formula	space group	case	functional	change in relaxation volume upon pair formation [Å3]	greatest distance moved by a host atom [Å]	Ir Bader charge [e]	d_min(Ir-Cu) [Å]	offset Δr(Ir) from the lattice site [Å]	N Bader charge [e]
copper	Fm-3m, #225	Ir_Cu-N_i pair, 108-site supercell, pair separation 1.95 Å, 4 common host neighbors, N coordinated by 5 Cu	DFT (r2SCAN)	0.1	0.16	-0.34	2.52	0.12	-1.12